Simulation summary

Task: estimate the GGA-PBEsol result for AgAu6Ni2PdSr2 (C2) (remark: doubtful).
Answer: electronic density of states near the Fermi level (within about 0.4 eV) 0.470 states/eV per atom and formation energy referenced to the P-6m2 phases of Sr2AgPdAu8 and Sr2AgPdNi8 -17.67 meV/atom

Task: estimate the r²SCAN result for a neutral Hg vacancy defect (VHg) (site 2 of 3) in CdHg3Te6Zn2 (Pm) (supercell size: 24 atoms).
Answer: avg. 1NN radial relaxation around the defect (+ outward, − inward) -0.250 Å and displacement d_max of the most displaced host atom 0.270 Å